formula  system  functional  remark  result
amorphous HfO2 with 6.7 OH/nm²  reaction Hf(NMe2)4 → HfC8H24N4(H)* (in which the surface's O-H bond parts, with what it took from the surface in brackets; Hf(NMe2)4 = tetrakis(dimethylamido)hafnium) at a full inhibitor layer of 3-hexyne (bound by hexyne + H* → C6H11*; 2.5 per nm²), A = 1.19 nm² per cell  optB88-vdW//r2SCAN+rVV10  not checked against measurements; a product has no bond to the surface, and might desorb; one patch of a glass that a learned potential made  reaction energy (from the separated reactants to the adsorbed products) -0.67 eV
bare Cu(111)  reaction Ru(EtCp)2 → Ru(EtCp)* + EtCp* (Ru(EtCp)2 = bis(ethylcyclopentadienyl)ruthenium) at a full inhibitor layer of trichloro(propyl)silane (bound by Si(nPr)Cl3 → SiC3H7Cl2* + Cl*; 2.0 per nm²), less one molecule per cell,, 1.48 nm² cell  r2SCAN+rVV10  not checked against measurements; the inhibitors move aside, over an unknown barrier  reaction energy (from the separated reactants to the adsorbed products) -0.58 eV
MoCl2 + H → MoCl + HCl reaction with all species adsorbed on Mo(110)  -  r2SCAN+rVV10//rev-vdW-DF2  this method puts whole depositions too far uphill  reaction energy (each species adsorbed separately) 2.67 eV
reaction Ti(N(CH3)2)2Cl2* → Ti(N(CH3)2)2Cl* + Cl* on N/Ti-terminated TiN(100)  -  optB88-vdW//rev-vdW-DF2  this method puts whole depositions too far uphill  reaction energy (each species adsorbed separately) 0.94 eV
Mo(NH3)(PF3)2* dissociation to Mo(NH2)(PF3)2* and H* on the Mo/N termination of β-Mo2N(001)  -  r2SCAN+rVV10//rev-vdW-DF2  this method puts whole depositions too far uphill  reaction energy (each species adsorbed separately) -0.66 eV
the reaction cyclo[C(CH3)(SiCl2)CHCHCHCH]* → (MeCp)* + SiCl2* on Si-terminated ZrSi2(021) (axes c < a < b)  -  r2SCAN+rVV10//rev-vdW-DF2  not checked against measurements  reaction energy (each species adsorbed separately) -0.57 eV
Ru(CH2CHCHCH2)(CO)3 + O → Ru(CH2CHCHCH2)(CO)2 + CO2 reaction with all species adsorbed on Ru(0001)  -  r2SCAN+rVV10//rev-vdW-DF2  this method puts whole depositions too far uphill  reaction energy (each species adsorbed separately) 1.64 eV
non-crystalline Si3N4 with 4.3 surface NH2 and 4.3 surface NH per square nanometer  reaction [CHO2]* + Hf(NMe2)4 → NMe2* + [CHO2]Hf(NMe2)3 (Hf(NMe2)4 = tetrakis(dimethylamido)hafnium) at a full inhibitor layer of HCOOH (bound by HCOOH + NH2* → CHO2* + NH3; 4.3 per nm²), less one molecule per cell,, A = 1.16 nm² per cell  HSE06-D3(BJ)//r2SCAN+rVV10  not checked against measurements; its edge-sharing tetrahedra may be unusually reactive; one patch of a glass that a learned potential made; the slab has a lower form  reaction energy (from the separated reactants to the adsorbed products) -1.62 eV; reaction energy (from the separated reactants to the separated products) -0.82 eV
reaction C6H6* → cyclo[CCHCHCHCHCH]* + H* on Si-terminated Mo3Si(110)  -  optB88-vdW//rev-vdW-DF2  not checked against measurements  reaction energy (each species adsorbed separately) 0.38 eV
clean W(110)  reaction Hacac → acac* + H* (by O-H scission; Hacac = acetylacetone (enol)), A = 1.13 nm² per cell  optB88-vdW//r2SCAN+rVV10  not checked against measurements  reaction energy (from the separated reactants to the adsorbed products) -3.76 eV
dehydrated a-SiO2 (1.4 free OH nm⁻², strained and exposed Si)  reaction GeCl4 → GeCl3* + Cl* (opening one of the surface's Si-O bonds), A = 1.45 nm² per cell  optB88-vdW//r2SCAN+rVV10  not checked against measurements; one patch of a glass that a learned potential made; the slab has a lower form  reaction energy (from the separated reactants to the adsorbed products) -1.05 eV
amorphous Si44N62H26 (a model of SiN:H at 20 at.% H concentration)  reaction Si-H + HBr → Si-Br + H2 of one molecule with one Si-H bond, scissile bond 1.47 Å, one site picked for a low-lying TS, Si reaction center bound to 1 H and 3 N, departing H bound to 1 Si  rev-vdW-DF2 on r2SCAN+rVV10 geometries  the same calculation in r2SCAN+rVV10 missed its lab check on reaction energies; the glass is a bond-switching model; the molecule splits at another bond first  reaction energy (from the free gas and the empty glass, with the by-product removed to the gas, negative if favourable) -0.01 eV